KNaCoF4 [Fmm2, orthorhombic] was studied in GGA-PBE, where its magnetic moment equals 0.0 μB/atom.
YGaN2 [P-4m2, tetragonal] was studied in PBE0@PBE, where its calculated electronic band gap equals 2.2 eV.